Simulation summary

According to PBEsol, TiP₂ (space group Pnma) has a magnetic moment per atom of 0.0 Bohr magnetons per atom. At the r2SCAN+rVV10 level, GdBrF2 (space group R-3m) shows a magnetic moment per atom of 1.8 Bohr magnetons per atom. At the PBE level, CsGeF₅ (space group P6̄2c) shows a magnetic moment per atom of 0.0 Bohr magnetons per atom. At the r2SCAN level, La2Cu2Ga (space group P4/mbm) shows a magnetic moment per atom of 0.0 Bohr magnetons per atom.